Computed values

Ru4Co3Au2 (Fmm2) by HSEsol (remark: not the ground state; doubtful: it relaxed to a cell whose proportions differ from the given one's by over 8%) → electronic DOS in a window of about ±0.4 eV centered on the Fermi energy 0.538 states/eV per atom, electron spin polarization in an energy window around EF -8.06 %, maximum site-projected spin moment 2.251 μB, energy relative to the composition-weighted average of Ru4Au5 and Ru4Co5 in their I4/mmm forms -34.99 meV/atom
HfZrO4 (Pc), (010) surface, 15.1 Å film by PBEsol → IP 7.10 eV
Mo4InGeC2(11-20) slab (P-6m2), film thickness 6.2 Å by HSE06 → theoretical band gap 0.00 eV
ordered Hf0.25Ti0.75Si (Pmc21), neutral point defect V_{Hf}, 32 atoms per supercell by HSE06 → electronic DOS in a window of about ±0.4 eV centered on the Fermi energy 0.358 states/eV per atom